initially clean Si(100)-p(2×2) with buckled dimers after adsorption of 1.7 I atoms per nm², A = 1.18 nm² per surface cell by r2SCAN+rVV10 (remark: from a provisional projection) → initial mean ICOHP of intact Si–Si backbonds, surface Si later bonded to 1 added I -5.59 eV, mean ICOHP of remaining silicon–silicon back bonds after the modification at surface Si attached to 1 added I -5.22 eV
α-quartz SiO2(0001) with 9.7 F per nm², after adsorbing 0.7 HF per nm², 1.44 nm² cell by r2SCAN+rVV10 (remark: a rebuilt layer, which a real surface needn't reach; from a provisional projection) → average ICOHP of uncleaved oxygen–silicon back bonds before the surface is modified (raised surface O with 1 added H attached) -9.05 eV, mean ICOHP per surviving O–Si back bond on the modified surface (lifted surface O bonded to 1 of the added H atoms) -9.60 eV